Calculated properties

NaSi6 in Cmcm, r2SCAN-relaxed structure, a < b < c; HSE06 + Boltzmann transport with a constant mean free path (remark: not checked against measurements); three-axis average of the transverse orbital MR at a field-mean free path product of 100 T nm: 0.84 %; three-axis average of the transverse orbital MR at a field-mean free path product of 1000 T nm: 38 %; longitudinal orbital magnetoresistance Δρ/ρ at Bℓ = 100 T nm, averaged over three axes: 0.46 %; longitudinal orbital magnetoresistance Δρ/ρ at Bℓ = 1000 T nm, averaged over three axes: 21 %
gas-phase dissociative ionization e⁻ + SnH2(iPr) → SnH2 + iPr⁺ + 2 e⁻; PBE0-D3(BJ)//ωB97X-D3(BJ) (remark: not checked against measurements); 0 K thermochemical threshold energy: 8.77 eV
a free-standing (001) film of 4 cation layers cut from polar orthorhombic (Pca21) ZrO2, polar axis c, 1×2 cell, with 1 × (O²⁻ added on the positive face and O²⁻ taken off on the negative face) per 53 Å² cell; r²SCAN+rVV10 (remark: not checked against measurements; it may have no barrier to the lower form; only metastable); mean bond distance from O to its 2 nearest-neighbor cations at the surface the polarization points toward: 1.99 angstrom; average q_Bader of O bound to 2 cations (P+ face): -1.26 e; mean bond distance from O to its 3 nearest-neighbor cations at the surface the polarization points toward: 2.08 angstrom; average q_Bader of O bound to 3 cations (P+ face): -1.28 e; mean bond distance from O to its 4 nearest-neighbor cations at the surface the polarization points toward: 2.25 angstrom; average q_Bader of O bound to 4 cations (P+ face): -1.38 e
O-site F dopant in amorphous InGaZnO (In/Ga/Zn = 5/1/3), total charge +1, fluoride configuration, first shell of F: Zn/In/In at 2.00/2.19/2.24 Å; r²SCAN (remark: a learned potential made the glass); wavenumber of the highest harmonic normal mode of the defect in a frozen host: 398 cm^-1; Bader charge on that F atom: -0.79 e
4H-SiC, Al_Si-O_i associate, 4H polytype, charge 0, spin 1/2, on the quasi-cubic site of Si, about Cs symmetry, nucleus: Si with 1 O at 1.67 Å and 3 C at 1.83 to 1.85 Å, 2.63 Å from the atom with the most spin; HSE06 (remark: the isotropic part lacks core polarization); ²⁹Si Fermi contact term: -46.1 MHz; b(²⁹Si) (A∥ = a + 2b): -3.75 MHz
gas-phase reaction B(tBu)3 → BH(tBu)2 + Me2C=CH2; ωB97M-V//PBE0-D3(BJ) (remark: this method missed its lab check); enthalpy of activation at 298 K (one step): 125.0 kJ/mol; Gibbs free energy of activation at 298 K and 1 bar (one step): 127 kJ/mol; Gibbs free energy of activation at 500 K and 1 bar (one step): 128 kJ/mol; Gibbs free energy of activation at 700 K and 1 bar (one step): 128 kJ/mol
amorphous InGaZnO_x (In/Ga/Zn molar ratio 3/1/2), Ga atom (neighbours O at 1.85, 1.86 and 1.90 Å; nearest metal In at 3.03 Å; 1.81 Å from the defect) with the most spin in its sphere at an O vacancy (charge +1; the missing O was bonded to 2 In, 1 Ga and 1 Zn; nearest metals Ga at 1.8 Å, In at 2.2 Å, In at 2.6 Å, Zn at 2.7 Å and Ga at 3.7 Å); LAK on r²SCAN geometries (remark: a learned potential made the glass; it may ionize in a larger cell; this form is never the stable one in HSE06); s-channel spin population in the atom's projector augmented-wave sphere: 0.138 electrons; on-site p spin magnetisation within the PAW radius: 0.109 electrons; d-orbital spin population in the atom's PAW sphere: 0.001 electrons
adsorbed GeCl4 on amorphous SiO2 at an OH coverage of 4.1 groups per nm², not dissociated, surface concentration 0.69E14 cm-2; ωB97M-V//r²SCAN+rVV10 (remark: the same calculation in r2SCAN+rVV10 missed its lab check; one small patch, and a learned potential made the glass; the surface is metastable, as it has a lower form); ΔE_ads (negative means binding): -0.67 eV
the gas-phase dissociation BCl3(NH3)⁻ (in loosely held pieces) → BCl2(NH3) + Cl⁻; ωB97M-V//ωB97X-D3(BJ) (remark: not checked against measurements; the ion is at best metastable; a dipole-bound anion wouldn't show in this basis); 0 K dissociation energy: 1.18 eV
F-for-O substitution in the Ru(0001)/a-SiO2/Ru(0001) stack (excess O: 1.1 nm⁻²), distance to the outermost electrode plane 2.4 Å, interface 1, neighbours: 1 Ru, 1 Si, sheet density 10.5×10¹³ cm⁻²; r²SCAN (remark: one site in one model; only its sign was checked against measurements); Δφ_bn (positive if EWF rises): -0.45 eV
the reaction MoHCp2* → MoH(Cp)* + (Cp)* on Mo(110); harmonic transition-state theory on rev-vdW-DF2 (remark: this method missed its lab check on barriers; the saddle has no imaginary mode on a rigid slab); base-10 logarithm of the forward reaction rate constant in s⁻¹ at 200 °C: 9.5; base-10 logarithm of the forward reaction rate constant in s⁻¹ at 300 °C: 10.2; base-10 logarithm of the forward reaction rate constant in s⁻¹ at 400 °C: 10.6; log10 k_b (s⁻¹ per site, unit coverages) at 300 °C: 7.5
oxygen vacancy (V_O) in amorphous InGaZnO4 quenched at 3 K/ps; r²SCAN (remark: a learned potential made the glass; not checked against measurements); σ(E_m) for long-range migration from the deepest site, over samples, q = +2: 0.32 eV
the aqueous cleavage of the Si-O bond of SiF2-O in the ring SiF2O(SiH2O)4 (a cluster model of SiO2) by HF, 3 further explicit waters, etchant at 1 mol/L, an alternative to the lowest path found, associative path; ωB97M-V/SMD//B3LYP-D4 (remark: this method missed its lab check); overall free-energy barrier ΔG‡ (25 °C, largest climb from the reactants or any earlier minimum): 42.2 kJ/mol
initially bare CoSi2(111), ending in a Si-Co-Si trilayer, after adsorbing 8.2 H per nm², removal of one surface atom as Co(g), lateral cell area of 1.10 nm²; r²SCAN+rVV10 (remark: not checked against measurements; an upper bound); energy required for removal at the least strongly held site found, any ligands being taken from the surface: 6.92 eV
elementary step *CH2N → *HCN + *H on the Si/Ti-terminated (131) facet of TiSi2 (C54 structure, a < b < c); optB88-vdW//rev-vdW-DF2 (remark: not checked against measurements; the surface itself rearranges); reaction energy with each species adsorbed separately: 0.68 eV
amorphous InGaZnO_x (In/Ga/Zn molar ratio 1/2/1), O atom (bonded to 2 In and 2 Zn; 3.28 Å from the defect) at an O vacancy holding one H (charge +1; as H on metal; the missing O was bonded to 1 In, 2 Ga and 1 Zn; nearest metals Zn at 1.9 Å, In at 2.0 Å, Ga at 2.4 Å, Ga at 2.9 Å and Ga at 3.2 Å); HSE06 on r²SCAN geometries (remark: such values missed their lab check; a learned potential made the glass; includes a lasting rearrangement of the glass); ¹⁷O quadrupole coupling C_Q (eQV_zz/h): -2.51 MHz
Pca2_1 HfO2:Sc with 6.25% Sc on the cation sublattice and 1.56% compensating plus 3.12% uncompensated V_O on the O sublattice, zero pressure, single Hf30Sc2O61 SQS realization, uniform (no nucleation or domain walls) switching through the tetragonal phase; PBEsol (remark: the same calculation in r2SCAN+rVV10 missed its lab check; real films switch at far lower fields); E_c,int from the path's maximum slope, forward direction: 15.4 MV/cm; intrinsic switching field from the maximum slope of the energy path, backward: 13.0 MV/cm
interstitial O at the coincidence interface of Pnma NiSi(010) with Ta-terminated WC-type TaN(0001), areal solute density 1/1.42 nm⁻², commensurate 5:19 surface cells, θ = 7.4°, ε(TaN) = 3.5%, -3%; r²SCAN (remark: this method missed its lab check; an idealized interface, with no sites tried inside the TaN; the host has moments that may be an artifact; the conductor would break within itself first); Rice-Wang change in cleavage work per impurity atom (negative when embrittling), impurity left on the NiSi side of the cleaved interface: -0.84 eV; change in work of separation per unit area, solute on the NiSi fracture surface: -0.09 J/m^2
wurtzite AlN with Ca on 16.7% of the cation sites and Si on 16.7% of the cation sites, (0001) film at +2% biaxial strain, one quasi-random Al32Ca8Si8N48 cell, single domain; r²SCAN+rVV10 (remark: not checked against measurements); stiffness matrix element C11: 284 GPa; stiffness matrix element C12: 107 GPa; stiffness matrix element C13: 99 GPa; stiffness matrix element C33: 266 GPa; stiffness matrix element C44: 100 GPa
Si(110), with one H on each top Si atom, aniline adsorbed, 1.25 nm² cell; transition-state theory on ωB97M-V//r²SCAN+rVV10 (remark: not checked against measurements); k_B T² d ln k_des/dT for molecular desorption at 250 °C: 0.47 eV; common logarithm of k_des in s⁻¹ for the molecularly adsorbed species leaving intact at 150 °C: 10.9; common logarithm of k_des in s⁻¹ for the molecularly adsorbed species leaving intact at 250 °C: 12.0; common logarithm of k_des in s⁻¹ for the molecularly adsorbed species leaving intact at 350 °C: 12.7
pristine rhodium (111) substrate, surface Rh atom (bonded to 9 Rh, and to O of the adsorbate; 0.1 Å above the adsorbate-free surface's top heavy atom) beside intact adsorbed SO2, adsorbed at an areal density of 1.01/nm²; r²SCAN on r²SCAN+rVV10 geometries; ground-state q_Bader(Rh): 0.17 e; Bader charge on Rh in the core-hole state, including the charge of the hole: 0.03 e
H-loss channel forming GaH⁻ in DEA to gaseous GaH2; PBE0-D3(BJ)//ωB97X-D3(BJ) (remark: not checked against measurements); 0 K thermochemical threshold energy: 1.47 eV
the reaction CHNH* → CH* + NH* on Al/Rh-terminated RhAl(110); r²SCAN+rVV10//rev-vdW-DF2 (remark: not checked against measurements); reaction energy with each species adsorbed separately: 0.16 eV
breaking of the Hf-O bond in a cluster model of HfO2, Hf(OH)3-OHf(OH)3, on reaction with HF2⁻ in the aqueous phase, 3 added explicit waters, c(etchant) = 1 mol/L, via initial addition of the new group to the metal; ωB97M-V/C-PCM//B3LYP-D4 (remark: this method missed its lab check; includes the metal's uptake of water; the metal may hold too few waters; forms with a further bridge, which can be much lower, were left out); Gibbs energy ΔG at 25 °C of the third intermediate referenced to the separated reactants (uncleaved bond, new ligand other than water at the metal centre): -224.2 kJ/mol; free energy of the Hf–O bond-breaking transition state TS4 relative to the isolated reactants at 25 °C: -170.2 kJ/mol; Gibbs free energy change from the separated reactants to the product complex at 25 °C: -173.0 kJ/mol
α-Al2O3, Hf_Al defect, N↑ − N↓ equivalent to 0 μB at q = -1 and 1 μB at q = -2; HISS (remark: this method missed its lab check); (1−/2−) charge transition level above the VBM: 8.74 eV; (1−/2−) charge transition level below the CBM: 0.70 eV
additional iridium atom in the amorphous W2C matrix, starting positions at the largest voids, after relaxation, mean over sites; r²SCAN (remark: a learned potential made the glass); electrons lost by Ir at the lowest-barrier hop's transition state (Bader analysis): -0.58 e; V_B(Ir) at the TS of the lowest-E_a hop: 17.1 Å³; magnetic moment of Ir at the easiest hop's saddle: 0.0 Bohr magnetons; d_NN(Ir) at the saddle point of the lowest-barrier hop: 2.10 angstrom
LuSi in Cmcm; TASK (remark: not checked against measurements); G/A (ballistic) across (111): 0.564 ×10¹⁵ S/m²; orientation-averaged ballistic conductance per unit area: 0.460 ×10¹⁵ S/m²
MgAlSi in Pnma; LAK (remark: not checked against measurements); G/A (ballistic) across (001): 0.552 ×10¹⁵ S/m²; G/A (ballistic) across (100): 0.257 ×10¹⁵ S/m²; G/A (ballistic) across (010): 0.648 ×10¹⁵ S/m²; G/A (ballistic) across (110): 0.569 ×10¹⁵ S/m²; G/A (ballistic) across (101): 0.394 ×10¹⁵ S/m²; G/A (ballistic) across (011): 0.611 ×10¹⁵ S/m²
gaseous TiCpBr2, name: dibromo(cyclopentadienyl)titanium; ωB97X-D3(BJ); minimum Ti–C distance between central atom and ligand: 2.306 angstrom; longest center-to-ligand Ti–C distance: 2.337 angstrom; distance from central Ti to ligand Br: 2.378 angstrom; Br–Ti–Br valence angle: 115 degrees; smallest angle between the Ti–Br and Ti–Cp vectors: 121 degrees; max ∠(Br–Ti–Cp): 124 degrees
gas-phase dissociative ionization e⁻ + AsH2(tBu) → AsH2⁺ + tBu + 2 e⁻; ωB97M-V//ωB97X-D3(BJ) (remark: not checked against measurements); 0 K thermochemical threshold energy: 11.69 eV
rutile TiO2, (001) film clamped to the lattice of SnO2, space group I-4, the ideal rutile cell's axes a ≤ b, single domain at 0 K and fixed strain; PBEsol (remark: the same calculation in r2SCAN+rVV10 missed its lab check; undoped rutile TiO2 comes out much too soft); large-signal ε_r (E ⊥ film plane, ±1 MV/cm): 160; induced OOP polarization at a bias field of 1 MV/cm: 14.05 μC/cm²; out-of-plane energy storage density at 1 MV/cm: 7.07 J/cm³
surface-bound PF on PtSi (011) in the b < a < c axis setting, Si-terminated; optB88-vdW//rev-vdW-DF2 (remark: the same calculation in rev-vdW-DF2 missed its lab check); formation energy referenced to gas-phase HF, PH3 and H2: -0.74 eV